bare W(110) as against amorphous TiO2 with 4.1 × 10¹⁴ OH/cm², initial uptake of tetrakis(dimethylamido)hafnium after the inhibitor (dimethylamino)trimethylsilane (100 Pa; a full layer wherever it stays), precursor gas at 10 Pa by transition-state theory on optB88-vdW//r2SCAN+rVV10 (no better than guessing on published processes) (remark: r2SCAN+rVV10 missed its lab check on sticking probabilities; first steps on ideal surfaces, not a film's selectivity; one patch of a glass that a learned potential made; this approach missed its lab check on selectivity; uptake on TiO2 is rough; uptake on W(110) may be too high) => decadic logarithm of the uptake rate ratio r(W(110))/r(TiO2) at 150 °C 7.1, decadic logarithm of the uptake rate ratio r(W(110))/r(TiO2) at 250 °C 5.6, decadic logarithm of the uptake rate ratio r(W(110))/r(TiO2) at 350 °C 4.6